First-principles data

AlSnSe3 [P-31m], on the lattice of InSnSe3 / PBEsol+D3(BJ) / density of electronic states g(E) within roughly 0.2 eV on either side of the Fermi level: 0.074 states/eV per atom
tetragonal ordered Rb₂Te₀.₅Se₀.₅ [P4/mmm] / PBEsol / G_Hill: 6.29 GPa / Young's modulus E in the Hill approximation: 16.39 GPa / elastic stiffness constant C11: 21.92 GPa / elastic stiffness constant C12: 10.43 GPa / elastic stiffness constant C13: 9.12 GPa